Task: estimate the ωB97X-D3(BJ) result for the gas-phase silylation VOCl3 + SiH2Cl2 → VO(SiHCl2)Cl2 + HCl.
Answer: ΔS‡(298 K, 1 bar) relative to separated reactants on the singlet surface -159.8 J/(mol K) and ΔE_ZPE (singlet TS minus separated reactants) -5.3 kJ mol⁻¹

Q: What does HISS give for the arsenic dangling bond with two Ga back-bond neighbors near the interface between Al2O3 and As-terminated GaAs(001) (0.7 Å into the GaAs from interface 1, the upper As-terminated (001) face of GaAs against Al2O3, total charge 0, reaction: among the atoms of As• + NH3, a step that breaks As-As, Al-N and N-H and forms As-N, As-H and Al-N) (remark: one path at one site in one model; the dangling bond's spin starts on another atom; not checked against measurements)?
A: The energy change of the reaction (products minus reactants) is 0.84 eV.

Task: estimate the HSE06 on r2SCAN geometries result for an O atom (bonded to 1 In and 3 Zn; 3.91 Å from the defect) at interstitial H (charge +1; as a hydroxyl; nearest metals Zn at 2.3 Å, Zn at 2.4 Å, Zn at 2.6 Å, Zn at 2.7 Å and Zn at 2.8 Å) in non-crystalline In-Zn oxide of metal composition In:Zn = 1:5 (remark: such values missed their lab check; a learned potential made the glass; includes a lasting rearrangement of the glass).
Answer: C_Q (e²qQ/h) of ¹⁷O -3.17 MHz

Task: estimate the ωB97M-V/SMD//B3LYP-D4 with no outer waters result for the water-solvated [HfF4(H2O)4] complex (trigonal dodecahedral, S = 0).
Answer: IAO partial charge of Hf 1.83 e, ⟨q_IAO⟩ of the F ligands -0.62 e, IAO charge per coordinated H2O (avg.) 0.16 e and most positive H atomic charge (IAO) 0.431 e

Task: estimate the harmonic transition-state theory on rev-vdW-DF2 result for the reaction Si3H8* → SiH3SiH2* + SiH3* on Si-terminated C54-TiSi2(111) precovered with 5.9 I per nm² (simulation cell of 1.36 nm² in the surface plane) (remark: this method missed its lab check on clean surfaces' barriers; the layer rearranges into a higher form than its reference, and a lower one may exist; the surface itself rearranges; the layer has a lower arrangement that the search missed).
Answer: log₁₀(k_−1/s⁻¹), reverse step, per site with θ = 1 for each reacting adsorbate, T = 300 °C -0.4

Q: What does r2SCAN ΔSCF on r2SCAN+rVV10 geometries give for a surface Y atom (bonded to 5 O, and to O of the adsorbate; 1.5 Å below the adsorbate-free surface's top heavy atom; one of 2 alike) beside reacted hexafluoroacetylacetone (enol) (split into C5HF6O2 (on Y) and H (on O)) on hydroxylated cubic bixbyite Y2O3(111) (3.1 bridging OH/nm²) (adsorption density 0.52 nm⁻²) (remark: its lab check passed, but had no case like this; other products may be lower; less sure for a transition metal in a compound)?
A: The ΔE_B(Y 3d5/2) relative to the substrate line is 0.33 eV, the initial-state contribution to the substrate-referenced yttrium 3d5/2 binding-energy shift is 0.32 eV and the relaxation contribution to the Y 3d5/2 chemical shift with respect to the substrate peak is 0.01 eV.

Task: estimate the rev-vdW-DF2 result for an ordered monolayer of the amine C12H27N (R-NH2 → RNH2*, R = dodecyl) on bare Nb(110) (3.72 molecules per nm², 2 per cell).
Answer: tail gauche bond count 0 per cell, mean molecule–substrate bond count 1 per molecule and average N(molecule)–Nb(surface) bond distance 2.35 angstrom

Task: estimate the r2SCAN with half a core hole result for an O atom (neighbours Ga at 1.84 Å (which has 4 O), Zn at 2.03 Å (4 O), In at 2.07 Å (5 O)) in a-InGaZnO (In:Ga:Zn = 1:4:1) (melt-quench model no. 6, without defects, 1 eV smearing, energy calibration from the experimental ZnO peak position) (remark: such values missed their lab check; a learned potential made the glass).
Answer: O K-edge absorption onset at a cross section of 0.25 Mb 531.68 eV, O K-edge XAS centroid (528–548 eV) 538.77 eV, E_peak (O K-edge XAS, peak 1 of 3) 533.7 eV, energy of the 2nd of 3 peaks in the O K-edge XANES 536.9 eV and energy of the 3rd of 3 peaks in the O K-edge XAS spectrum 538.8 eV